When perovskite BaZrO3 with 1 Ca for Zr and 1 O vacancy in 8 formula units (lowest arrangement found, stress-free, space group Pm, pseudocubic axes a ≤ b ≤ c) is calculated with DFT (LDA) (remark: not checked against measurements; includes local shifts around the defects), the mean polar off-centring of zirconium along the a axis is 0.015 Å, the average polar shift of Zr in the b direction is 0.012 Å and the site-averaged Zr polar displacement δc is 0.000 Å.